Relaxed structures from a DFT study of Nb on Al's site in Al7BN8 (Cm)

They can include metastable forms and reference structures, such as a clean host or a free molecule. Learned potentials proposed many of the starting structures, and made any amorphous part.

A periodic cell (Al41B6N48Nb, charge -3, atomic moments summing to 1.8 μB), relaxed in r2SCAN with forces of up to 0.21 eV/Å left:
96
Lattice="9.7657 0 0.0055 4.8829 -9.1373 0.0027 -0.0177 0 -10.5579" pbc="T T T"
Al 4.965 -6.086 -10.525
N 12.857 -6.126 -10.52
Al 9.849 -3.057 -10.521
N 7.976 -3.018 -10.523
N 3.039 -0.003 -10.489
Al 9.746 -0.002 -10.503
N 7.905 -0.002 -10.234
Al 7.365 -7.638 -9.66
Al 2.454 -4.618 -9.655
Al 7.337 -4.526 -9.653
Al 2.482 -1.505 -9.663
N 5.486 -7.604 -9.617
N 10.34 -4.604 -9.641
N 5.457 -4.539 -9.643
N 10.369 -1.538 -9.614
Al 12.235 -7.565 -9.512
N 10.375 -7.486 -9.505
N 5.494 -1.656 -9.51
Al 7.354 -1.578 -9.516
Al 4.933 -7.591 -7.855
Al 4.933 -4.565 -7.866
Al 9.817 -4.577 -7.864
Al 9.815 -1.551 -7.852
N 7.883 -7.731 -7.798
Al 9.796 -7.631 -7.808
N 3.014 -4.691 -7.802
N 7.899 -4.454 -7.8
Al 4.914 -1.512 -7.812
N 3.002 -1.413 -7.801
N 12.788 -7.437 -7.693
N 7.905 -1.707 -7.697
N 5.52 -6.076 -6.989
Al 7.359 -6.096 -6.979
N 10.564 -6.073 -6.971
B 12.21 -6.087 -6.957
N 5.682 -3.068 -6.974
B 7.328 -3.057 -6.96
N 10.404 -3.065 -6.987
Al 2.477 -3.047 -6.982
N 0.774 -0.002 -7.042
B 2.431 -0.003 -7.031
Al 7.354 -0.004 -6.973
N 5.515 -0.003 -6.945
N 2.942 -0.003 -5.516
N 12.74 -6.062 -5.381
N 7.858 -3.081 -5.385
Al 4.875 -6.095 -5.268
N 7.994 -6.088 -5.253
N 3.111 -3.053 -5.257
Al 9.758 -3.047 -5.265
Al 0.119 -0.002 -5.272
N 7.998 -0.003 -5.252
Al 9.861 -6.071 -5.239
Al 4.979 -3.071 -5.242
Al 4.824 -0.003 -5.206
N 5.518 -7.598 -4.401
Al 7.401 -7.629 -4.351
N 10.364 -7.601 -4.372
Al 12.237 -7.618 -4.406
Al 2.517 -1.513 -4.355
N 5.483 -1.542 -4.374
Al 7.356 -1.526 -4.407
N 10.399 -1.543 -4.398
N 5.474 -4.607 -4.336
Al 7.354 -4.613 -4.335
Al 2.473 -4.528 -4.336
N 10.359 -4.534 -4.333
Al 9.657 -7.72 -2.596
N 12.964 -7.738 -2.63
Al 5.115 -7.613 -2.587
Al 9.798 -4.623 -2.556
Al 4.916 -4.517 -2.557
Al 9.998 -1.528 -2.582
Al 4.774 -1.422 -2.6
N 8.083 -1.406 -2.629
N 7.753 -7.264 -2.513
N 7.891 -4.608 -2.508
N 3.01 -4.534 -2.508
N 2.869 -1.879 -2.519
B 7.51 -0.002 -2.295
N 6.127 -0.004 -2.101
Al 2.689 -0.002 -1.758
N 10.405 -6.159 -1.745
Al 12.251 -6.188 -1.706
N 5.654 -6.021 -1.71
B 7.282 -6.018 -1.725
B 2.399 -3.125 -1.727
N 10.538 -3.119 -1.705
N 5.522 -2.981 -1.745
Al 7.368 -2.954 -1.708
N 0.717 -0.001 -1.689
Nb 5.232 -0.002 -0.345
N 7.843 -6.051 -0.107
N 2.96 -3.092 -0.11
Al 9.739 -6.144 -0.011
Al 4.856 -3 -0.011

A periodic cell (Al41B6N48Nb, charge -1, atomic moments summing to 0.8 μB), relaxed in r2SCAN with forces of up to 0.15 eV/Å left:
96
Lattice="9.7657 0 0.0055 4.8829 -9.1373 0.0027 -0.0177 0 -10.5579" pbc="T T T"
Al 4.981 -6.099 -10.531
N 12.871 -6.109 -10.533
N 7.988 -3.035 -10.536
Al 9.864 -3.043 -10.528
Al 9.707 -0.002 -10.493
N 3.072 -0.003 -10.426
N 7.841 -0.002 -10.258
Al 2.458 -4.607 -9.66
Al 7.341 -4.537 -9.657
N 5.472 -7.617 -9.609
Al 7.347 -7.642 -9.622
N 10.355 -7.488 -9.577
N 5.463 -4.552 -9.643
N 10.347 -4.589 -9.64
N 5.474 -1.653 -9.58
Al 2.465 -1.501 -9.625
N 10.354 -1.524 -9.606
Al 12.26 -7.536 -9.523
Al 7.378 -1.607 -9.527
Al 4.929 -4.572 -7.865
Al 9.813 -4.569 -7.862
N 7.884 -7.737 -7.762
Al 4.936 -7.59 -7.84
Al 9.786 -7.615 -7.831
N 3.012 -4.691 -7.811
N 7.897 -4.453 -7.809
Al 9.819 -1.551 -7.837
Al 4.905 -1.527 -7.834
N 3.003 -1.407 -7.765
N 12.784 -7.437 -7.708
N 7.901 -1.706 -7.712
N 5.517 -6.073 -6.983
Al 7.353 -6.08 -6.979
N 10.56 -6.084 -6.99
B 12.204 -6.091 -6.969
Al 2.471 -3.063 -6.982
N 5.678 -3.056 -6.993
B 7.322 -3.053 -6.972
N 10.4 -3.067 -6.98
N 0.788 -0.001 -7.016
B 2.426 -0.003 -6.994
N 5.517 -0.002 -7.005
Al 7.359 -0.003 -6.994
N 12.725 -6.068 -5.388
N 7.843 -3.075 -5.391
N 2.968 -0.003 -5.396
Al 4.859 -6.086 -5.269
N 7.994 -6.073 -5.259
N 3.112 -3.069 -5.262
Al 9.742 -3.056 -5.266
Al 0.103 -0.002 -5.263
Al 4.862 -0.003 -5.278
N 7.986 -0.003 -5.266
Al 9.862 -6.082 -5.245
Al 4.98 -3.059 -5.248
N 5.5 -7.591 -4.396
Al 7.363 -7.572 -4.386
N 10.347 -7.632 -4.365
Al 12.235 -7.623 -4.416
Al 2.478 -1.571 -4.389
N 10.382 -1.55 -4.393
N 5.465 -1.509 -4.367
Al 7.354 -1.521 -4.418
N 5.474 -4.595 -4.341
Al 7.352 -4.603 -4.345
Al 2.47 -4.539 -4.347
N 10.358 -4.546 -4.338
Al 9.731 -7.694 -2.574
N 12.947 -7.737 -2.632
Al 5.089 -7.626 -2.586
Al 9.812 -4.618 -2.565
Al 4.93 -4.523 -2.567
Al 9.972 -1.516 -2.582
Al 4.847 -1.448 -2.577
N 8.064 -1.407 -2.631
N 7.807 -7.384 -2.544
N 7.897 -4.652 -2.511
N 3.017 -4.492 -2.512
N 2.922 -1.761 -2.548
B 7.507 -0.002 -2.275
N 6.12 -0.002 -2.054
N 10.41 -6.161 -1.725
Al 12.265 -6.162 -1.71
B 7.295 -6.063 -1.74
N 5.677 -6.044 -1.727
B 2.412 -3.081 -1.742
N 10.559 -3.096 -1.722
N 5.527 -2.98 -1.727
Al 7.381 -2.981 -1.713
N 0.703 -0.002 -1.664
Al 2.651 -0.003 -1.654
Nb 5.291 -0.002 -0.228
N 7.84 -6.08 -0.117
N 2.958 -3.064 -0.121
Al 9.723 -6.076 -0.008
Al 4.841 -3.065 -0.01

A periodic cell (Al41B6N48Nb, charge -1, atomic moments summing to 1.8 μB), relaxed in r2SCAN:
96
Lattice="9.7657 0 0.0055 4.8829 -9.1373 0.0027 -0.0177 0 -10.5579" pbc="T T T"
Al 4.982 -6.104 -10.532
N 12.872 -6.107 -10.534
N 7.99 -3.036 -10.537
Al 9.866 -3.038 -10.529
N 3.113 -0.003 -10.502
Al 9.691 -0.001 -10.494
N 7.824 -0.002 -10.255
Al 2.461 -4.606 -9.654
Al 7.343 -4.537 -9.651
Al 2.482 -1.488 -9.652
Al 7.364 -7.656 -9.649
N 5.479 -7.626 -9.617
N 5.466 -4.562 -9.646
N 10.35 -4.579 -9.644
N 10.361 -1.514 -9.615
Al 12.269 -7.52 -9.505
N 10.376 -7.446 -9.541
N 5.494 -1.695 -9.545
Al 7.387 -1.621 -9.51
Al 4.938 -4.578 -7.867
Al 9.822 -4.563 -7.864
N 7.89 -7.739 -7.788
Al 4.948 -7.593 -7.842
Al 9.795 -7.61 -7.809
N 3.022 -4.688 -7.808
N 7.907 -4.456 -7.806
Al 4.914 -1.532 -7.812
Al 9.831 -1.548 -7.84
N 3.009 -1.404 -7.791
N 12.799 -7.436 -7.7
N 7.916 -1.708 -7.704
N 5.53 -6.079 -6.985
Al 7.365 -6.091 -6.979
N 10.572 -6.069 -6.99
B 12.218 -6.08 -6.965
Al 2.482 -3.052 -6.982
N 5.69 -3.072 -6.993
B 7.336 -3.063 -6.968
N 10.413 -3.062 -6.982
N 0.793 -0.002 -7.023
B 2.432 -0.003 -7.008
N 5.52 -0.002 -6.988
Al 7.363 -0.004 -6.988
N 12.748 -6.055 -5.389
N 7.866 -3.088 -5.393
N 2.953 -0.003 -5.447
Al 4.878 -6.088 -5.269
Al 9.87 -6.064 -5.257
N 3.116 -3.053 -5.253
Al 4.987 -3.078 -5.26
Al 9.761 -3.054 -5.266
Al 0.119 -0.002 -5.266
N 8.004 -0.003 -5.266
N 7.999 -6.089 -5.25
Al 4.847 -0.003 -5.24
N 5.502 -7.595 -4.378
Al 7.379 -7.601 -4.366
N 10.382 -7.601 -4.407
Al 12.248 -7.614 -4.437
Al 2.496 -1.542 -4.369
N 5.501 -1.541 -4.409
Al 7.367 -1.53 -4.439
N 10.384 -1.546 -4.375
N 5.481 -4.601 -4.336
Al 7.359 -4.61 -4.343
Al 2.477 -4.532 -4.345
N 10.364 -4.541 -4.332
Al 9.721 -7.682 -2.653
Al 4.839 -1.461 -2.656
N 12.881 -7.758 -2.617
Al 5.033 -7.626 -2.585
Al 9.808 -4.617 -2.56
Al 4.926 -4.526 -2.564
Al 9.917 -1.516 -2.582
N 7.999 -1.386 -2.617
N 7.822 -7.38 -2.501
N 7.893 -4.649 -2.506
N 3.011 -4.495 -2.507
N 2.938 -1.762 -2.505
B 7.389 -0.003 -2.273
N 5.956 -0.003 -2.062
N 10.393 -6.172 -1.729
Al 12.243 -6.159 -1.705
N 5.668 -6.053 -1.727
B 7.297 -6.057 -1.716
B 2.415 -3.086 -1.718
N 10.552 -3.088 -1.723
N 5.51 -2.97 -1.731
Al 7.36 -2.984 -1.708
N 0.663 -0.002 -1.675
Al 2.571 -0.002 -1.7
N 7.838 -6.073 -0.115
N 2.956 -3.07 -0.119
Nb 5.39 -0.003 -0.116
Al 9.724 -6.07 -0.005
Al 4.842 -3.071 -0.008

A periodic cell (Al41B6N48Nb, charge +1, atomic moments summing to 0.8 μB), relaxed in r2SCAN with forces of up to 0.41 eV/Å left:
96
Lattice="9.7657 0 0.0055 4.8829 -9.1373 0.0027 -0.0177 0 -10.5579" pbc="T T T"
Al 5.002 -6.109 -10.548
N 12.893 -6.08 -10.544
N 8.011 -3.068 -10.545
Al 9.885 -3.037 -10.544
N 3.099 -0.005 -10.505
Nb 5.19 0 -10.526
N 5.452 -7.655 -9.635
Al 7.336 -7.641 -9.625
Al 12.299 -7.528 -9.6
N 10.386 -7.433 -9.579
Al 2.472 -4.601 -9.646
N 5.479 -4.58 -9.637
N 10.363 -4.566 -9.634
Al 7.353 -4.547 -9.642
N 5.503 -1.711 -9.584
Al 7.414 -1.619 -9.602
Al 2.454 -1.507 -9.627
N 10.335 -1.49 -9.632
Al 4.94 -4.598 -7.859
Al 9.823 -4.548 -7.856
N 7.905 -7.738 -7.797
Al 4.948 -7.611 -7.843
Al 9.81 -7.593 -7.803
N 12.798 -7.49 -7.78
N 3.023 -4.702 -7.804
N 7.908 -4.447 -7.801
N 7.914 -1.66 -7.781
Al 4.929 -1.553 -7.807
Al 9.83 -1.535 -7.841
N 3.025 -1.411 -7.799
N 5.533 -6.099 -6.992
Al 7.369 -6.088 -6.976
N 10.583 -6.072 -7.004
B 12.213 -6.079 -6.983
Al 2.486 -3.06 -6.979
N 5.7 -3.074 -7.007
B 7.33 -3.07 -6.985
N 10.416 -3.046 -6.99
N 0.818 -0.003 -7.016
B 2.441 -0.006 -6.991
N 5.53 -0.004 -7.025
Al 7.374 -0.006 -6.983
N 12.742 -6.088 -5.398
N 7.859 -3.061 -5.401
N 2.98 -0.006 -5.41
Al 4.874 -6.099 -5.278
N 8.014 -6.096 -5.255
Al 9.887 -6.076 -5.259
N 3.131 -3.052 -5.258
Al 5.005 -3.071 -5.261
Al 9.757 -3.048 -5.275
Al 0.121 -0.004 -5.261
Al 4.877 -0.005 -5.293
N 8.011 -0.005 -5.262
N 5.496 -7.596 -4.364
Al 7.371 -7.59 -4.378
N 10.378 -7.634 -4.392
Al 12.26 -7.645 -4.385
N 5.494 -4.607 -4.356
Al 7.373 -4.61 -4.365
Al 2.49 -4.539 -4.369
N 10.377 -4.54 -4.354
Al 2.487 -1.558 -4.382
N 5.496 -1.512 -4.394
Al 7.378 -1.503 -4.386
N 10.378 -1.55 -4.362
Al 4.97 -7.629 -2.59
Al 9.817 -7.579 -2.637
Al 4.953 -4.569 -2.588
Al 9.835 -4.578 -2.586
Al 4.933 -1.569 -2.639
Al 9.854 -1.518 -2.588
N 12.821 -7.748 -2.538
N 7.915 -7.501 -2.524
N 7.918 -4.702 -2.519
N 3.036 -4.448 -2.522
N 3.031 -1.649 -2.527
N 7.941 -1.402 -2.539
N 5.775 -0.005 -1.918
B 7.373 -0.006 -1.843
N 5.707 -6.095 -1.744
B 7.328 -6.09 -1.724
N 10.42 -6.103 -1.722
Al 12.266 -6.101 -1.708
B 2.446 -3.06 -1.727
N 10.589 -3.05 -1.74
N 5.537 -3.044 -1.724
Al 7.383 -3.048 -1.71
N 0.647 -0.005 -1.706
Al 2.496 -0.006 -1.702
N 7.849 -6.101 -0.121
N 2.967 -3.048 -0.124
N 7.759 -0.005 -0.106
Al 9.732 -6.013 -0.021
Al 4.849 -3.132 -0.023
Al 9.724 -0.004 0.003

A periodic cell (Al41B6N48Nb, charge +2), relaxed in r2SCAN with forces of up to 0.45 eV/Å left:
96
Lattice="9.7657 0 0.0055 4.8829 -9.1373 0.0027 -0.0177 0 -10.5579" pbc="T T T"
N 12.878 -6.086 -10.543
N 8.01 -3.011 -10.548
Al 9.882 -3.035 -10.544
Nb 7.443 -7.573 -9.677
N 10.368 -7.579 -9.68
Al 12.261 -7.579 -9.658
N 5.461 -7.629 -9.631
Al 2.482 -4.602 -9.639
N 10.364 -4.576 -9.628
N 5.496 -4.54 -9.64
Al 7.367 -4.452 -9.626
Al 2.463 -1.546 -9.629
N 5.468 -1.55 -9.624
Al 7.353 -1.543 -9.64
N 10.363 -1.482 -9.628
N 8.085 -7.321 -7.962
Al 9.94 -7.545 -7.873
Al 4.946 -4.568 -7.86
Al 9.82 -4.543 -7.851
Al 9.782 -1.562 -7.862
Al 4.939 -7.61 -7.801
N 12.8 -7.498 -7.807
N 3.042 -4.705 -7.806
N 7.903 -4.341 -7.79
N 7.887 -1.618 -7.802
Al 4.94 -1.499 -7.844
N 2.986 -1.41 -7.748
N 10.388 -9.101 -7.016
Al 12.238 -9.127 -6.979
N 5.542 -6.086 -6.995
B 12.227 -6.061 -6.975
N 10.624 -6.048 -7.007
Al 7.371 -5.94 -6.962
Al 2.477 -3.116 -6.959
N 5.682 -3.028 -7.019
B 7.322 -3.009 -7.001
N 10.411 -3.041 -6.988
N 0.828 -0.055 -6.986
B 2.301 -0.4 -6.78
N 12.746 -6.095 -5.396
N 7.847 -3.03 -5.404
N 2.937 -0.067 -5.42
N 12.875 -9.134 -5.259
Al 4.872 -6.085 -5.271
N 8.012 -6.084 -5.261
Al 9.891 -6.084 -5.263
N 3.124 -3.066 -5.251
Al 5.001 -3.046 -5.261
Al 9.743 -3.046 -5.271
Al 4.863 -0.008 -5.298
Al 0.083 -0.01 -5.219
N 5.487 -7.594 -4.368
Al 7.356 -7.582 -4.401
N 10.348 -7.646 -4.378
Al 12.236 -7.646 -4.374
Al 2.484 -4.551 -4.363
N 5.491 -4.589 -4.364
Al 7.368 -4.584 -4.378
N 10.372 -4.541 -4.363
N 5.476 -1.493 -4.37
Al 7.356 -1.488 -4.372
Al 2.474 -1.615 -4.329
N 10.367 -1.554 -4.342
Al 4.945 -7.62 -2.593
Al 9.833 -7.598 -2.599
Al 9.833 -4.568 -2.596
Al 4.946 -4.54 -2.593
Al 4.956 -1.537 -2.593
Al 9.822 -1.512 -2.573
N 12.797 -7.743 -2.531
N 7.908 -7.488 -2.54
N 7.91 -4.682 -2.547
N 3.033 -4.439 -2.52
N 3.038 -1.667 -2.518
N 7.912 -1.384 -2.529
N 10.588 -9.133 -1.766
B 12.218 -9.134 -1.755
N 5.706 -6.082 -1.754
B 7.325 -6.047 -1.824
Al 2.495 -0.023 -1.768
N 5.543 -9.127 -1.711
N 10.426 -6.082 -1.746
Al 12.265 -6.093 -1.722
B 2.446 -3.064 -1.724
N 5.539 -3.04 -1.715
Al 7.376 -3.031 -1.713
N 10.586 -3.042 -1.735
N 7.901 -5.986 -0.213
N 12.729 -9.133 -0.122
N 2.978 -3.056 -0.11
Al 4.981 -6.036 -0.015
Al 9.842 -6.047 -0.029
Al 4.877 -3.04 -0.004
N 3.186 -0.07 -0.011
Al 5.107 -0.019 -0.009
Al 9.725 -0.03 -0.02

A periodic cell (Al41B6N48Nb, charge -3, atomic moments summing to 0.7 μB), relaxed in r2SCAN with forces of up to 0.26 eV/Å left:
96
Lattice="9.7657 0 0.0055 4.8829 -9.1373 0.0027 -0.0177 0 -10.5579" pbc="T T T"
Al 5.003 -6.068 -10.545
Al 9.689 -6.057 -10.518
N 12.862 -6.078 -10.523
N 7.984 -3.075 -10.509
Al 9.852 -3.057 -10.537
Al 4.856 -3.028 -10.54
N 5.4 -7.608 -9.652
N 10.322 -1.504 -9.673
Al 2.445 -1.393 -9.677
N 10.308 -7.616 -9.616
Al 12.228 -7.573 -9.633
Al 7.384 -4.665 -9.574
Al 2.478 -4.578 -9.633
N 10.374 -4.572 -9.625
N 5.466 -4.526 -9.634
Al 7.374 -1.568 -9.639
N 5.51 -1.542 -9.624
Nb 7.595 -7.606 -9.408
Al 4.913 -7.59 -7.881
Al 4.966 -4.563 -7.852
Al 9.74 -4.594 -7.872
Al 9.779 -1.553 -7.89
N 3.034 -1.507 -7.882
Al 9.81 -7.573 -7.771
N 12.762 -7.46 -7.783
N 3.038 -4.699 -7.788
N 7.886 -1.58 -7.8
Al 4.928 -1.479 -7.848
N 7.86 -4.235 -7.714
B 2.261 -0.033 -7.71
N 7.976 -7.969 -7.424
Al 7.439 -6.056 -7.124
N 0.754 -0.032 -7.098
Al 12.254 -9.105 -6.953
N 5.55 -6.09 -7.008
N 10.615 -6.054 -6.977
B 12.223 -6.059 -6.991
Al 2.477 -3.052 -6.992
N 10.399 -3.056 -7.013
N 5.669 -3.001 -7.002
B 7.324 -2.975 -6.992
N 10.417 -9.129 -6.929
N 12.782 -6.07 -5.39
N 7.871 -2.98 -5.39
Al 5.092 -9.134 -5.291
Al 4.912 -6.071 -5.296
N 8.02 -6.042 -5.305
N 3.123 -3.04 -5.255
Al 5.002 -3.008 -5.257
Al 9.761 -3.036 -5.289
Al 9.743 -9.12 -5.183
N 12.946 -9.112 -5.241
Al 9.891 -6.07 -5.246
N 3.112 -0.011 -4.782
N 5.506 -7.566 -4.377
Al 12.299 -7.618 -4.362
N 5.499 -4.563 -4.376
Al 2.508 -4.536 -4.364
Al 7.383 -4.547 -4.423
N 10.398 -4.525 -4.355
N 10.374 -1.555 -4.35
N 10.44 -7.585 -4.341
Al 7.401 -7.528 -4.346
Al 2.495 -1.589 -4.277
N 5.555 -1.508 -4.332
Al 7.413 -1.464 -4.346
Al 4.971 -7.602 -2.597
Al 9.825 -7.569 -2.585
N 7.929 -4.601 -2.616
Al 9.831 -4.566 -2.581
Al 4.959 -4.538 -2.592
Al 4.937 -1.531 -2.584
Al 9.848 -1.507 -2.57
N 12.826 -7.73 -2.513
N 7.911 -7.377 -2.526
N 3.051 -4.469 -2.527
N 3.022 -1.75 -2.472
N 7.939 -1.374 -2.493
Al 7.41 -9.11 -1.805
N 10.61 -9.121 -1.771
N 5.676 -6.062 -1.768
B 7.357 -6.062 -1.763
N 5.56 -9.118 -1.737
B 12.235 -9.13 -1.735
N 10.427 -6.075 -1.693
Al 12.264 -6.087 -1.693
B 2.468 -3.029 -1.68
N 5.542 -3.031 -1.704
Al 7.387 -3.046 -1.687
N 10.578 -3.045 -1.724
N 7.861 -5.96 -0.348
N 3.248 -0.084 -0.161
N 12.735 -9.129 -0.123
N 2.972 -3.048 -0.115
Al 4.887 -9.112 -0.006
Al 5.068 -0.029 -0.02

A periodic cell (Al41B6N48Nb, charge -3, atomic moments summing to 2 μB), relaxed in r2SCAN with forces of up to 0.48 eV/Å left:
96
Lattice="9.7657 0 0.0055 4.8829 -9.1373 0.0027 -0.0177 0 -10.5579" pbc="T T T"
Al 5.005 -6.079 -10.545
Al 9.7 -6.052 -10.526
N 12.863 -6.088 -10.526
Al 9.851 -3.057 -10.537
Al 4.868 -3.04 -10.544
N 7.986 -3.047 -10.508
N 5.377 -7.627 -9.663
Al 2.464 -1.482 -9.725
N 10.346 -1.501 -9.671
N 10.312 -7.621 -9.62
Al 12.227 -7.581 -9.631
Al 2.479 -4.6 -9.632
Al 7.384 -4.637 -9.576
N 10.383 -4.567 -9.626
N 5.465 -4.531 -9.635
Al 7.362 -1.553 -9.64
N 5.494 -1.544 -9.623
Nb 7.596 -7.524 -9.472
Al 4.941 -7.576 -7.891
Al 4.97 -4.56 -7.852
Al 9.721 -4.622 -7.88
Al 9.781 -1.564 -7.895
N 3.001 -1.453 -7.879
Al 9.775 -7.572 -7.78
N 12.78 -7.459 -7.78
N 3.043 -4.69 -7.791
N 7.89 -1.568 -7.804
Al 4.928 -1.464 -7.848
N 7.845 -4.23 -7.713
B 2.31 -0.056 -7.49
N 7.948 -7.963 -7.365
Al 7.426 -6.086 -7.122
N 0.784 -0.041 -7.095
Al 12.25 -9.094 -6.958
N 5.54 -6.08 -6.998
N 10.622 -6.065 -6.976
B 12.225 -6.067 -6.987
Al 2.466 -3.057 -6.995
N 10.393 -3.067 -7.021
N 5.657 -2.989 -7.005
B 7.321 -2.97 -6.994
N 10.414 -9.122 -6.932
N 12.781 -6.069 -5.386
N 7.867 -2.974 -5.397
Al 5.087 -9.131 -5.284
Al 4.908 -6.069 -5.29
N 8.025 -6.038 -5.297
N 3.121 -3.034 -5.265
Al 5 -3.005 -5.258
Al 9.758 -3.041 -5.296
Al 9.746 -9.117 -5.182
N 12.947 -9.109 -5.246
Al 9.893 -6.07 -5.247
N 3.108 -0.017 -4.796
N 5.511 -7.564 -4.378
Al 12.298 -7.618 -4.361
N 5.497 -4.559 -4.377
Al 2.509 -4.534 -4.369
Al 7.381 -4.543 -4.433
N 10.401 -4.522 -4.357
N 10.372 -1.558 -4.357
N 10.439 -7.586 -4.338
Al 7.408 -7.528 -4.343
Al 2.494 -1.59 -4.274
N 5.553 -1.506 -4.332
Al 7.41 -1.461 -4.35
Al 4.974 -7.603 -2.596
Al 9.829 -7.57 -2.58
N 7.928 -4.592 -2.631
Al 9.83 -4.569 -2.583
Al 4.963 -4.54 -2.592
Al 4.939 -1.531 -2.582
Al 9.845 -1.511 -2.576
N 12.827 -7.732 -2.515
N 7.916 -7.38 -2.514
N 3.053 -4.467 -2.532
N 3.024 -1.758 -2.475
N 7.936 -1.375 -2.5
Al 7.406 -9.117 -1.793
N 10.602 -9.123 -1.761
N 5.682 -6.061 -1.769
B 7.37 -6.039 -1.768
N 5.557 -9.125 -1.748
B 12.233 -9.132 -1.73
N 10.438 -6.075 -1.702
Al 12.27 -6.09 -1.696
B 2.471 -3.046 -1.695
N 5.546 -3.032 -1.706
Al 7.391 -3.044 -1.689
N 10.579 -3.047 -1.726
N 7.896 -5.878 -0.372
N 12.736 -9.132 -0.127
N 2.986 -3.085 -0.121
N 3.212 -0.14 -0.144
Al 4.886 -9.119 -0.019
Al 5.029 -0.027 -0.013

A periodic cell (Al41B6N48Nb, charge -2, atomic moments summing to 1.3 μB), relaxed in r2SCAN with forces of up to 0.35 eV/Å left:
96
Lattice="9.7657 0 0.0055 4.8829 -9.1373 0.0027 -0.0177 0 -10.5579" pbc="T T T"
Al 5.002 -6.079 -10.544
N 12.866 -6.088 -10.526
Al 9.724 -6.025 -10.53
Al 4.877 -3.047 -10.546
N 7.989 -3.046 -10.513
Al 9.854 -3.047 -10.54
N 5.415 -7.621 -9.655
Al 2.46 -1.519 -9.723
N 10.35 -1.494 -9.663
N 10.299 -7.609 -9.632
Al 12.224 -7.576 -9.634
Al 2.485 -4.601 -9.628
Al 7.388 -4.605 -9.569
N 10.385 -4.554 -9.621
N 5.474 -4.534 -9.632
Al 7.362 -1.554 -9.636
N 5.491 -1.549 -9.618
Nb 7.648 -7.513 -9.535
Al 4.932 -7.573 -7.89
Al 4.966 -4.559 -7.851
Al 9.737 -4.602 -7.87
Al 9.775 -1.566 -7.889
N 2.979 -1.437 -7.866
Al 9.788 -7.569 -7.792
N 12.777 -7.461 -7.786
N 3.041 -4.687 -7.789
N 7.887 -1.571 -7.801
Al 4.926 -1.465 -7.843
N 7.854 -4.231 -7.713
N 7.929 -7.983 -7.499
B 2.298 -0.086 -7.398
Al 7.424 -6.06 -7.136
N 0.785 -0.038 -7.088
Al 12.245 -9.096 -6.957
N 5.547 -6.084 -7.004
N 10.616 -6.063 -6.983
B 12.223 -6.066 -6.984
Al 2.463 -3.06 -6.984
N 10.393 -3.059 -7.011
N 5.655 -2.99 -7.004
B 7.321 -2.969 -6.988
N 10.406 -9.113 -6.938
N 12.777 -6.071 -5.392
N 7.864 -2.982 -5.392
Al 5.077 -9.133 -5.272
Al 4.908 -6.072 -5.293
N 8.021 -6.062 -5.318
Al 9.893 -6.074 -5.25
N 3.122 -3.032 -5.258
Al 5.001 -3.009 -5.254
Al 9.755 -3.039 -5.286
Al 9.747 -9.12 -5.186
N 12.942 -9.111 -5.248
N 3.085 -0.019 -4.888
N 5.508 -7.567 -4.374
Al 12.295 -7.62 -4.362
N 5.499 -4.566 -4.378
Al 7.382 -4.561 -4.436
Al 2.506 -4.533 -4.371
N 10.396 -4.526 -4.359
N 10.373 -1.555 -4.351
N 10.432 -7.591 -4.337
Al 7.404 -7.544 -4.345
Al 2.497 -1.58 -4.277
N 5.546 -1.503 -4.332
Al 7.407 -1.463 -4.35
Al 4.97 -7.605 -2.594
Al 9.833 -7.568 -2.579
N 7.926 -4.618 -2.621
Al 9.833 -4.566 -2.588
Al 4.964 -4.54 -2.595
Al 4.949 -1.534 -2.58
Al 9.844 -1.506 -2.573
N 12.824 -7.731 -2.513
N 7.915 -7.401 -2.509
N 3.051 -4.455 -2.53
N 3.031 -1.73 -2.466
N 7.935 -1.374 -2.498
Al 7.399 -9.121 -1.761
N 10.6 -9.123 -1.76
N 5.683 -6.064 -1.766
B 7.352 -6.046 -1.776
N 5.555 -9.123 -1.733
B 12.233 -9.131 -1.732
N 10.435 -6.068 -1.701
Al 12.271 -6.085 -1.699
B 2.472 -3.045 -1.702
N 5.55 -3.036 -1.707
Al 7.393 -3.047 -1.696
N 10.582 -3.043 -1.727
N 7.881 -5.907 -0.349
N 12.732 -9.129 -0.119
N 2.994 -3.084 -0.119
N 3.215 -0.123 -0.086
Al 4.884 -9.112 -0.01
Al 5.056 -0.035 -0.013
